Simulation summary

ordered Hf₀.₂₅Ti₀.₇₅N (space group Pm3̄m) was studied in vdW-DF-C09, where its formation energy equals -2.3 eV per atom. Within LDA, NaMnF₃ (space group Pm3̄m) (remark: not the ground state; doubtful: it includes the strain energy of another functional's geometry) is found to have a formation energy of -2.5 eV per atom. Within GGA-PBE, In2GaAlO6 (space group R3) is found to have a formation energy of -1.9 eV per atom. Sn₃Se₂Te (space group Immm) was studied in GGA-PBEsol, where its formation energy equals -0.4 eV per atom. Within PBE+U, MgEuNi (space group P2₁3) is found to have a formation energy of 0.0 eV per atom. Within MACE-MPA-0+D3(BJ) (machine-learned potential), Mg₄HfSnO₈ (space group P2/m) is found to have a formation energy of -2.9 eV per atom. Within GGA-PBE, RuCu₂ (space group Fm3̄m) is found to have a formation energy of 0.9 eV per atom. Within PET-OMat-S (machine-learned potential), NbAl (space group P4/mmm) is found to have a formation energy of -0.3 eV per atom. MgCdHgS₃ (space group P3m1) was studied in PET-OMAD-S (machine-learned potential), where its formation energy equals -0.7 eV per atom. SbNbO₄ (space group Cmmm) was studied in LDA, where its formation energy equals -2.2 eV per atom. Within r2SCAN+D3(BJ), Zn6P3BrCl2 (space group P31m) is found to have a formation energy of -0.5 eV per atom. Within r²SCAN, Ta3Mo3Co7 (space group R3m) is found to have a formation energy of 0.0 eV per atom. Within optB88-vdW, Mg3Zn5O8 (space group Pm) (Pm order with 46% unlike pairs) is found to have a formation energy of -2.2 eV per atom. Mn₃Pt₅SnSb (space group R3̄m) was studied in GGA-PBE, where its formation energy equals -0.3 eV per atom. Ge₅C₃ (space group P4̄3m) was studied in PW91, where its formation energy equals 0.7 eV per atom. Within PET-OMat-S (machine-learned potential), LaMg₂Ge₂ (space group P3̄m1) is found to have a formation energy of -0.5 eV per atom.